Calculated properties

1. (110)-oriented CoPt8 surface (I4/mmm), 5.8 Å thick layer: PBEsol+DMFT largest long-lived d-shell local moment in the paramagnetic state 1.812 μ_B, largest unscreened (instantaneous) d-shell local moment 2.014 μ_B
2. (100)-oriented LaNiRhSi2 surface (I-4m2), 6.1 Å thick layer: PBEsol+DMFT largest long-lived d-shell local moment in the paramagnetic state 0.070 μ_B, largest unscreened (instantaneous) d-shell local moment 1.160 μ_B, quasiparticle mass enhancement 1.075
3. gamma-Nb4N3 (I4/mmm): PBEsol+DMFT largest long-lived d-shell local moment in the paramagnetic state 0.078 μ_B, largest unscreened (instantaneous) d-shell local moment 1.635 μ_B
4. NiRh4Ru (Pm): PBEsol+DMFT largest long-lived d-shell local moment in the paramagnetic state 0.243 μ_B, largest unscreened (instantaneous) d-shell local moment 1.629 μ_B, quasiparticle mass enhancement 1.389
5. melilite-type CoK2O7V2, F(O) defect (next to 2 V), 1 in every 14 substituted: PBEsol+DMFT largest long-lived d-shell local moment in the paramagnetic state 2.822 μ_B, largest unscreened (instantaneous) d-shell local moment 2.864 μ_B
6. (010)-oriented ordered Mn2Ga0.5Al2.5 surface (C2/m), 7.9 Å thick layer: PBEsol+DMFT largest long-lived d-shell local moment in the paramagnetic state 3.379 μ_B, largest unscreened (instantaneous) d-shell local moment 3.545 μ_B
7. AlMn (P4/mmm), Sc(Mn) defect, 1 in every 16 substituted: PBEsol+DMFT largest long-lived d-shell local moment in the paramagnetic state 2.538 μ_B, largest unscreened (instantaneous) d-shell local moment 2.930 μ_B
8. TlNiGaF6 (P312), neutral Li interstitial, 27-atom cell: PBEsol+DMFT largest long-lived d-shell local moment in the paramagnetic state 1.947 μ_B, largest unscreened (instantaneous) d-shell local moment 1.961 μ_B
9. CoFeNiPt (P2/m): PBEsol+DMFT largest long-lived d-shell local moment in the paramagnetic state 2.504 μ_B, largest unscreened (instantaneous) d-shell local moment 2.755 μ_B
10. Au5MnZn2 (Pbam): PBEsol+DMFT largest long-lived d-shell local moment in the paramagnetic state 3.673 μ_B, largest unscreened (instantaneous) d-shell local moment 3.776 μ_B
11. Mo3Te8V (P-6m2), Sb(Te) defect (site 3 of 4), 1 in every 24 substituted: PBEsol+DMFT largest long-lived d-shell local moment in the paramagnetic state 0.765 μ_B, largest unscreened (instantaneous) d-shell local moment 2.002 μ_B
12. Ir4CoAl5 (P4/mmm), Cu substituting for Co, 1 in 4: PBEsol+DMFT largest long-lived d-shell local moment in the paramagnetic state 0.384 μ_B, largest unscreened (instantaneous) d-shell local moment 1.379 μ_B